PbMn₃ (P6₃/mmc, No. 194), at a pressure of 2 GPa | DFT-PBEsol | bulk modulus 144 GPa
In₂Pt₃CuCe₄ (Amm2, No. 38) | DFT-PBEsol | bulk modulus 100 GPa
La2Zn5Al3 (P-4m2) | DFT-r2SCAN | bulk modulus 76 GPa
Ge₂MgSSe₂ (P3̄m1, No. 164) | PET-MAD-S 1.6 (machine-learned potential) | bulk modulus 63 GPa
MoNi3 (Pmmm) | DFT-PBEsol | bulk modulus 249 GPa
lutetium dicarbide (C2/m, No. 12) | DFT-PBEsol | bulk modulus 128 GPa
Al₄Ir₂Fe (I4/mmm, No. 139) | DFT-r2SCAN | bulk modulus 192 GPa
Cu₄S₃Se (P4̄m2, No. 115) | MACE-MPA-0 (machine-learned potential) | bulk modulus 73 GPa
FeIrCaP₂ (I4̄m2, No. 119) | DFT-PBEsol | bulk modulus 137 GPa
LiYbTe2 (R-3m) | BEEF-vdW | bulk modulus 34 GPa
NiPt₂Zr (I4/mmm, No. 139) | DFT-HSE06 | bulk modulus 222 GPa
Sc2Se2S (R3m) | rev-vdW-DF2 | bulk modulus 37 GPa
Co₄V₃TaGe₄ (Cc, No. 9) | MACE-MPA-0 (machine-learned potential) | bulk modulus 197 GPa
Pb₂SrTe₃ (P3̄m1, No. 164), cell parameters taken from SrSn₂Te₃ | PET-OMat-S (machine-learned potential) | bulk modulus 42 GPa
Ir₃FeMn₄ (I4/mmm, No. 139) | DFT-r2SCAN | bulk modulus 175 GPa
TiRu4Ge3 (I4/mmm) | DFT-PBEsol | bulk modulus 243 GPa